Simulation summary

ZrNbCr$_4$ (space group F$\bar{4}$3m) | DFT-HSE06 | formation enthalpy 0.7 eV per atom
Ba$_4$BiP$_3$O$_{10}$ (space group P1) | DFT (LDA) (remark: doubtful: it includes the strain energy of another functional's geometry) | formation enthalpy -2.6 eV per atom
La$_2$CuAgGe$_2$ (space group P$\bar{6}$m2) | r²SCAN+SOC | formation enthalpy -0.7 eV per atom
Pb$_6$S$_5$Te (space group C2/m) | DFT-HSE06 | formation enthalpy -0.5 eV per atom
Ge$_3$PbC$_4$ (space group P$\bar{6}$m2) | rev-vdW-DF2 | formation enthalpy 1.3 eV per atom
Ba$_2$GeS$_4$ (space group P2$_1$/m) | PET-OMat-S (machine-learned potential) | formation enthalpy -1.5 eV per atom
Nb$_4$AsP$_3$ (space group C2) | DFT-HSE06 | formation enthalpy -1.1 eV per atom
TiMoWAl (space group P4mm) | DFT-r2SCAN | formation enthalpy -0.2 eV per atom
GaAl$_3$N$_3$P (space group Cm) | DFT-HSE06 | formation enthalpy -0.8 eV per atom
Hf$_5$NbPd$_2$ (space group I4/mmm) | DFT-PBEsol | formation enthalpy -0.3 eV per atom
NaTe (space group P6$_3$/mmc) | DFT-r2SCAN | formation enthalpy -0.9 eV per atom; vs experimental value: NaTe (phase not stated): formation enthalpy -173.3 kJ/mol
Ca$_2$MoO$_5$ (space group C2) | DFT-HSE06 | formation enthalpy -2.6 eV per atom